First-principles data

HISS predicts that the Nᵢ defect in β-trisilicon tetranitride (net spin 1 μB at charge +2 and 0 μB at charge +1) has an offset ΔQ of the potential energy curve minima for charge states +2 and +1 of 3.22 amu^½ Å and a largest atom displacement on changing charge state, +2/+1 of 0.37 angstrom.
rev-vdW-DF2 gives loss of one H atom from adsorbed CH₃C(CH₃)NCHC to the surface, forming CH₃C(CH₂)NCHC* and H*, on Si-terminated CoSi₂(111) (remark: not checked against measurements) a reaction energy E_rxn, non-interacting separate adsorbates of 0.25 eV.